Calculated properties

Within r2SCAN, the substitutional-interstitial Mn-O pair (Mn on the Al site) in Al (space group Fm-3m) (108-site cell, 2.06 Å separation, no common host neighbours, O with 3 Al neighbours) is found to have a shortest O-Al distance of 1.83 Å.
Within optB88-vdW//rev-vdW-DF2, acetylacetonate release SiClOC(CH3)(CHC(CH3)(O))* → acac* + SiCl* on mixed Co/Si-terminated CoSi2(110) (acac: acetylacetonate) (remark: not checked against measurements) is found to have a reaction energy (each species adsorbed separately) of -0.06 eV.
the reaction AlH(CH3CH(CH3)O)* → Al(CH3CH(CH3)O)* + H* on Al-terminated Al3Ti(110) was studied in rev-vdW-DF2 (remark: this method puts whole depositions too far uphill), where its reaction energy (each species adsorbed separately) equals 0.54 eV.
Within r²SCAN ΔSCF, a Ga atom (neighbours O at 1.82, 1.84, 1.86, 2.02 and 2.24 Å; nearest metal Zn at 2.99 Å; 2.67 Å from the defect) at interstitial H (charge +1; as a hydroxyl; nearest metals Zn at 2.6 Å, Ga at 2.7 Å, In at 2.7 Å, Zn at 2.7 Å and Zn at 2.8 Å) in amorphous InGaZnO4 generated with a cooling rate of 270 K/ps (remark: not checked against measurements; a learned potential made the glass; without the cell's charged background, about 0.2 eV higher per unit of positive charge) is found to have a core-level Ga 2p binding-energy shift (relative to its element's mean in the defect-free film) of 0.30 eV.
Within r²SCAN + SOC, LiB (space group P63/mmc) (remark: not checked against measurements; the lattice has imaginary phonons at 295 K in one or more functionals) is found to have a ballistic conductance per area (across the (0001) plane) of 0.759 ×10¹⁵ S/m², a ballistic conductance per area (across the (10-10) plane) of 0.205 ×10¹⁵ S/m², a ballistic conductance per area (across the (11-20) plane) of 0.209 ×10¹⁵ S/m², a ballistic conductance per area (across the (10-11) plane) of 0.573 ×10¹⁵ S/m² and a ballistic conductance per area (mean over all planes) of 0.427 ×10¹⁵ S/m².
Ag on Pt's site in free-standing monolayer 1T-PtS2 was studied in r²SCAN+rVV10 (remark: not checked against measurements), where its formation energy when neutral (from fcc Ag and fcc Pt) equals 2.80 eV.
Within r²SCAN+rVV10, 2,3-dimethyl-1,3-butadiene adsorbed on α-cristobalite SiO2(101) with 4.9 single silanols per nm² (non-dissociative adsorption, θ = 0.61 nm⁻²) is found to have a deformation energy of the surface of 0.08 eV, a deformation energy of the adsorbate of 0.01 eV, an interaction energy of the deformed adsorbate and surface of -0.70 eV and a nonlocal dispersion term of the adsorption energy of -0.30 eV.
Al(CH3CH(CH2)CH3)3 adsorbed on Al-terminated Al3Ta(110) was studied in rev-vdW-DF2 (remark: this method missed its lab check; some starts fell apart, so it may be short-lived), where its adsorption energy (negative if bound) equals -1.21 eV and its formation energy (against Al(s), CH4(g) and H2(g)) equals 6.60 eV.
Within LC-ωPBE-D3(BJ)/SMD//B3LYP-D4, the aqueous cleavage of the Si-N bond of Si(OH)2F-NHSiH3 (a cluster model of silicon nitride) by HF with H3O⁺ (3 further explicit waters, etchant at 1 mol/L, its parts already together, associative path) (remark: this method missed its lab check) is found to have a Gibbs energy of the reactant complex relative to the separated reactants (25 °C) of 32.3 kJ/mol, a Gibbs energy of the first transition state relative to the separated reactants (Si-F forms and H transfer, 25 °C) of 41.4 kJ/mol, a Gibbs energy of the intermediate relative to the separated reactants (adduct, 25 °C) of -25.5 kJ/mol, a Gibbs energy of the second transition state relative to the separated reactants (Si-N breaks, 25 °C) of 3.2 kJ/mol and a Gibbs energy of the product complex relative to the separated reactants (25 °C) of -58.1 kJ/mol.
an isolated pair of neutral Co and Cd atoms (lowest electronic state found, relative to the separate atoms) was studied in scalar-relativistic Hartree-Fock (remark: not checked against measurements), where its interaction energy (2.2 Å apart) equals 2.379 eV and its interaction energy (2.4 Å apart) equals 1.358 eV.
the gas-phase dissociative electron attachment e⁻ + Hf(NH2)(NMe2)3 → Hf(NMe2)3 + NH2⁻ was studied in PBE0-D3(BJ)//ωB97X-D3(BJ) (remark: not checked against measurements), where its thermochemical threshold energy at 0 K equals 3.93 eV.
Within r2SCAN, interstitial H in amorphous In-Ga-Zn oxide (In:Ga:Zn = 2:3:1) (charge +1, as a hydroxyl whose O is bonded to In at 2.20 Å, In at 2.22 Å, with the next O 2.02 Å from H) (remark: a learned potential made the glass; this method's wavenumbers just missed their lab check) is found to have a harmonic O-H stretch wavenumber of 3609 cm-1, a O-H bond length of 0.974 Å and a Bader charge of H of 0.60 e.
Sc-doped zinc-blende AlN (29.2% of cations replaced) (fully relaxed, single Al34Sc14N48 SQS) was studied in r2SCAN (remark: not checked against measurements), where its energy relative to the wurtzite phase equals 105.9 meV per formula unit.
Within r²SCAN+rVV10//rev-vdW-DF2, the reaction Ru(cymene)(tmm)(g) + 4 H2(g) → Ru(s) + 7 C2H4(g) (cymene: p-cymene, tmm: trimethylenemethane) (remark: this method missed its lab check, putting depositions too far uphill) is found to have an electronic reaction energy of 2.24 eV, a reaction free energy with each gas at 1 bar (200 °C) of 0.19 eV, a reaction free energy with each gas at 1 bar (300 °C) of -0.29 eV and a reaction free energy with each gas at 1 bar (400 °C) of -0.76 eV.
Within DD-r²SCAN + one-dimensional multiphonon theory with HSE06 coupling, Tc replacing Si in 4H-SiC (space group P6_3mc) (hexagonal Si site, spin moment 1 μB in charge state 0 and 0 μB in charge state -1) (remark: other routes probably dominate; such values missed their lab check badly, and real capture can be far faster) is found to have a direct multiphonon capture cross-section at 300 K (electron capture at charge 0) of 3.5e-19 cm².
atomic N on the stepped Mo(321) surface (1.8 N/nm², most stable site) was studied in BEEF-vdW on rescaled rev-vdW-DF2 geometries (remark: the same calculation in rev-vdW-DF2 missed its lab check on pure metals), where its adsorption energy (N taken from gaseous NH3 minus 3/2 H2, negative if exothermic) equals -0.59 eV.
Within r²SCAN-D4/SMD//B3LYP-D4 with no outer waters, the uptake of one C5H2F6O2 molecule by [Ti(OH)4(H2O)2](aq) to produce [Ti(C5HF6O2)(OH)3(H2O)](aq) with loss of 2 H2O (ligand, in any protonation state: hexafluoroacetylacetonate) (remark: not checked against measurements, and ωB97M-V/SMD's mean absolute error on binding constants is 8.1 log units) is found to have a log10 of the equilibrium constant at 25 °C of 11.1.
0.463 at.% B-substituted Si (Fd-3m, impurity density 2.3×10²⁰ cm⁻³) (neutral dopants in a periodic supercell, undoped r2SCAN lattice parameters, without SOC) was studied in TASK on r²SCAN geometries (remark: the same calculation in HSE06 missed its lab check), where its optical effective mass (undoped host with as many holes in rigid bands) equals 0.305 m_e and its unscreened plasma energy (undoped host with as many holes in rigid bands) equals 1.02 eV.
RuO4 adsorbed on a full inhibitor layer of butanethiol (bound by BuSH → C4H9S* + ½ H2; 5.6 per nm²), less one molecule per cell, on bare TiN(100) (1.78 nm² cell) was studied in optB88-vdW//r²SCAN+rVV10 (remark: not checked against measurements; its electronic state is in doubt; the adsorbed precursor is ionized, so this holds only at about one per cell; the reference layer relaxed to a lower form), where its molecular adsorption energy (negative if bound) equals -0.88 eV.
Within r²SCAN+rVV10, the reaction Zr-O + H2 → Zr-H + H-O of one molecule with one Zr-O bond in ZrO2 in non-crystalline form (at one 2.16 Å bond picked for a low product, with the attacked Zr bonded to 6 O, and the leaving O to 3 Zr at angles of 101° and 102° to the bond, with the molecule beside it, before it reacts) (remark: a learned potential made the glass; other bonds change too) is found to have a Bader charge of the attacked Zr of 2.63 e, a Bader charge of the leaving O of -1.33 e, a Bader charge of the molecule's attacking H of 0.03 e and a Bader charge of the transferred H of -0.06 e.
Within rev-vdW-DF2, cyclo-C(CH3)N(CH3)SiN(CH3) adsorbed on Ir(111) is found to have a net Bader charge on the adsorbate of 0.39 e, a work function change on adsorption (one adsorbate per 1.03 nm²) of -1.58 eV and a highest harmonic wavenumber of the adsorbate of 3038 cm-1.
the aqueous conversion of [SbF3(H2O)2] (roughly square pyramidal, singlet) to [SbF3(H2O)] (seesaw, singlet) (equation balanced using liquid H2O) was studied in LC-ωPBE-D3(BJ)/SMD//B3LYP-D4 with no outer waters (remark: not checked against measurements), where its standard Gibbs energy change at 25 °C equals -9.4 kJ/mol.
Within optB88-vdW//rev-vdW-DF2, SiH2CH3* → CH3* + SiH2* on Si-terminated Mo3Si(110) (remark: not checked against measurements) is found to have a reaction energy (each species adsorbed separately) of 0.18 eV.
Within r²SCAN+rVV10, Cl on S's site near the interface of amorphous HfO2 on monolayer MoS2 (located in the single layer of MoS2, 1.3 Å off interface #1) (remark: one site in one model; shallow levels aren't counted; includes a wider rearrangement of the stack; a broken-symmetry spin state; its depth differs with its charge) is found to have a stable charge with the Fermi level at the VBM of monolayer MoS2 of 1 e and a stable charge with the Fermi level at the CBM of monolayer MoS2 of -2 e.